MS-PBEl gives Bi_Ca⁰ (site 2 of 2) in tetragonal BiCa₈Sb₅ (space group I4̄, No. 82) (supercell of 28 atoms) an average DOS within approximately ±0.4 eV of the Fermi level of 0.537 states/eV per atom.